SrLa$_2$MgN (P4/mmm, tetragonal) | r²SCAN+rVV10 | zz component of the N electric-field-gradient tensor in its principal axis system 2.45 ×10²¹ V/m² | asymmetry parameter of the electric field gradient at N 0.00 | modulus of the nitrogen nuclear quadrupole coupling e²Qq/h 1.21 MHz | position of the highest-frequency peak in the nitrogen NQR spectrum 0.907 MHz
CsCeCuS$_3$ (Cmcm, orthorhombic) | r²SCAN+rVV10 | zz component of the Cu electric-field-gradient tensor in its principal axis system 0.49 ×10²¹ V/m² | asymmetry parameter of the electric field gradient at Cu 0.94 | modulus of the copper nuclear quadrupole coupling e²Qq/h 2.60 MHz | position of the highest-frequency peak in the copper NQR spectrum 1.48 MHz
SrMg3Al8 (P3m1) | r2SCAN | zz component of the Sr electric-field-gradient tensor in its principal axis system -0.50 ×10²¹ V/m² | asymmetry parameter of the electric field gradient at Sr 0.00 | modulus of the strontium nuclear quadrupole coupling e²Qq/h 3.68 MHz | position of the highest-frequency peak in the strontium NQR spectrum 0.614 MHz
Ba2Sr4As3O2 (I4/mmm) | r²SCAN+rVV10 | zz component of the Ba electric-field-gradient tensor in its principal axis system -12.9 ×10²¹ V/m² | asymmetry parameter of the electric field gradient at Ba 0.00 | modulus of the barium nuclear quadrupole coupling e²Qq/h 73.7 MHz | position of the highest-frequency peak in the barium NQR spectrum 36.9 MHz | zz component of the Sr electric-field-gradient tensor in its principal axis system -9.34 ×10²¹ V/m² | asymmetry parameter of the electric field gradient at Sr 0.02
YPdAl$_6$ (P4/mmm, tetragonal) | r2SCAN | zz component of the Y electric-field-gradient tensor in its principal axis system 4.43 ×10²¹ V/m² | asymmetry parameter of the electric field gradient at Y 0.00 | zz component of the Pd electric-field-gradient tensor in its principal axis system 2.31 ×10²¹ V/m² | asymmetry parameter of the electric field gradient at Pd 0.00 | modulus of the palladium nuclear quadrupole coupling e²Qq/h 36.9 MHz | position of the highest-frequency peak in the palladium NQR spectrum 11.1 MHz
Na$_3$BaSr$_2$Bi$_3$ (Amm2, orthorhombic) | r²SCAN+rVV10 | zz component of the Ba electric-field-gradient tensor in its principal axis system 8.35 ×10²¹ V/m² | asymmetry parameter of the electric field gradient at Ba 0.15 | modulus of the barium nuclear quadrupole coupling e²Qq/h 47.7 MHz | position of the highest-frequency peak in the barium NQR spectrum 23.9 MHz | zz component of the Sr electric-field-gradient tensor in its principal axis system 4.27 ×10²¹ V/m² | asymmetry parameter of the electric field gradient at Sr 0.07
Pd$_9$Ag$_2$Sb (P4/mmm, tetragonal) | r2SCAN | zz component of the Ag electric-field-gradient tensor in its principal axis system 0.83 ×10²¹ V/m² | asymmetry parameter of the electric field gradient at Ag 0.00 | zz component of the Sb electric-field-gradient tensor in its principal axis system -3.97 ×10²¹ V/m² | asymmetry parameter of the electric field gradient at Sb 0.00 | modulus of the antimony nuclear quadrupole coupling e²Qq/h 52.1 MHz | position of the highest-frequency peak in the antimony NQR spectrum 15.6 MHz
Sc2Rh5AuB2 (P4/mbm) | r2SCAN | zz component of the Sc electric-field-gradient tensor in its principal axis system -1.58 ×10²¹ V/m² | asymmetry parameter of the electric field gradient at Sc 0.43 | modulus of the scandium nuclear quadrupole coupling e²Qq/h 8.42 MHz | position of the highest-frequency peak in the scandium NQR spectrum 1.77 MHz | zz component of the B electric-field-gradient tensor in its principal axis system 0.56 ×10²¹ V/m² | asymmetry parameter of the electric field gradient at B 0.74